Calculated properties

compound	symmetry	system	method	remark	result	experimental value
AlB$_2$ (aluminium diboride)	No. 191	Li substituting for Al, 1 in 24	r2SCAN+SOC	-	density of states N(E) averaged over approximately E$_F$ ± 0.4 eV 0.105 states/eV per atom	-
TiVW	No. 129	-	HSE	-	calculated energy band gap 0.00 eV	-
TiTa$_3$Co$_7$Cu	No. 156	Ni substituting for Co (next to 6 Co), 1 in 21	r2SCAN+rVV10	doubtful	density of states N(E) averaged over approximately E$_F$ ± 0.4 eV 1.024 states/eV per atom; electron spin polarization in an energy window around E$_F$ -6.07 %; net spin magnetic moment per cell 30.66 μ_B; highest spin magnetic moment among all atomic sites 1.640 μ_B	-
Sn$_5$Ge$_8$Si	No. 8	Sb substituting for Sn (site 2 of 5), 1 in 15	r2SCAN+SOC	-	calculated HOMO-LUMO energy gap ΔE$_{HL}$ 0.000 eV	-
NiAg$_2$Ir$_4$	No. 8	-	MS-PBEl	-	density of states N(E) averaged over approximately E$_F$ ± 0.4 eV 1.140 states/eV per atom	-
Sc$_3$Ru$_3$BP$_2$	No. 189	-	r2SCAN+SOC	-	density of states N(E) averaged over approximately E$_F$ ± 0.2 eV 0.207 states/eV per atom	-
CuAl$_2$AsSe$_2$	No. 22	-	r²SCAN	-	electron effective mass 0.21 m0	-
CuGe2P3	Cc	neutral P vacancy (site 1 of 3), 36-atom cell	r²SCAN	-	mean radial displacement of the defect's first coordination shell (positive outward) 0.011 Å; maximum change in position of a host atom 0.324 Å	-
NpAl3	Pm-3m	Nb substituting for Np, 1 in 8	DFT-LDA	not the ground state	density of states N(E) averaged over approximately E$_F$ ± 0.4 eV 1.480 states/eV per atom; electron spin polarization in an energy window around E$_F$ 63.02 %; net spin magnetic moment per cell 26.65 μ_B; highest spin magnetic moment among all atomic sites 3.278 μ_B	-
CsICl$_6$	No. 166	(11$\bar{2}$0) surface, 15.0 Å film	HSE	-	calculated energy band gap 3.07 eV	-
SrMg$_2$Zn$_9$	No. 12	neutral interstitial He, 36-atom cell	r²SCAN	-	density of states N(E) averaged over approximately E$_F$ ± 0.4 eV 0.272 states/eV per atom	-
InPO$_4$ (indium orthophosphate)	No. 82	-	GGA-PBEsol	-	formation enthalpy -2.02 eV atom⁻¹	-
MnP-type nickel monosilicide	-	-	DFT-LDA	-	density of states N(E) averaged over approximately E$_F$ ± 0.2 eV 0.283 states/eV per atom	-
body-centered cubic metallic silver	-	-	SCAN	-	R at 589 nm 95.46 %; n(589 nm) 0.110; n(193 nm) 1.139; 193 nm extinction coefficient 1.098	Ag (Fm-3m): refractive index = 0.13 (at 633 nm)
Ga$_2$ScAl$_3$N$_4$P$_2$	No. 8	-	r²SCAN	-	volume 14.4 Å³ per atom	-
TiV$_2$Se$_6$	No. 12	freestanding sheet, 2 layers	HISS	doubtful: the cells may be in different spin or electronic states, so their differences needn't come from the stated change	net magnetization 0.29 μ_B/atom	-
FeAs2O	Pmc21	neutral O interstitial, 32-atom cell, from the pure elements	rVV10	-	formation energy -1.95 eV	-
LuSb₅TeO₁₂	No. 1	-	rev-vdW-DF2	-	mixing enthalpy with respect to R$\bar{3}$ Sb$_6$TeO$_{12}$ and R$\bar{3}$ Lu$_6$TeO$_{12}$ 18.15 meV atom⁻¹	-
Sc$_2$VIr$_5$B$_2$	No. 127	C substituting for B, 1 in 8	r²SCAN	-	length of lattice vector a 9.319 Å; lattice constant c 3.097 Å; average of the 6 shortest interatomic distances from the doping site 2.195 Å; relative change in volume per atom -0.067 %	-
Zr$_2$NiAsP	No. 194	neutral antisite P on the As sublattice, 30-atom cell	r2SCAN+rVV10	-	density of states N(E) averaged over approximately E$_F$ ± 0.4 eV 0.255 states/eV per atom	-
GaAl$_4$B$_3$P$_8$	No. 8	neutral vacancy on the Al sublattice (site 3 of 3), 32-atom cell	r²SCAN	doubtful: the cell, or its vacuum, may be too small for this result	net spin magnetic moment per cell 0.939 μ_B; highest spin magnetic moment among all atomic sites 0.284 μ_B	-
VWTaC$_3$	No. 156	(11$\bar{2}$0) surface, 9.2 Å film	r²SCAN	-	calculated energy band gap 0.00 eV	-
Pd$_2$In$_3$	No. 127	-	r²SCAN	-	volume 19.3 Å³ per atom	-
AgGa$_2$Se$_4$	No. 111	Li substituting for Ag, 1 in 4	HSE	-	ΔE$_{sub}$ -1.61 eV	-